DFT results

[harmonic transition-state theory on RPBE//rev-vdW-DF2] the reaction Ru(tmm)(CO)3* → Ru(tmm)(CO)2* + CO* on Ru(0001) precovered with 7.5 H per nm², 1.59 nm² cell, tmm: trimethylenemethane (remark: no saddle, as the path falls straight to the products; may be too fast, as any rise to the separated fragments isn't counted): base-10 logarithm of the reaction probability per incident gas molecule at 300 °C, if not blocked by the layer = -0.1
[harmonic transition-state theory on rev-vdW-DF2] the reaction MoO2Cl2* → MoO2Cl* + Cl* on Mo(110) precovered with 5.3 H per nm², 1.12 nm² cell (remark: this method missed its lab check on clean surfaces' barriers; may be too fast, as any rise to the separated fragments isn't counted): base-10 logarithm of the reaction probability per incident gas molecule at 300 °C, if not blocked by the layer = 0.0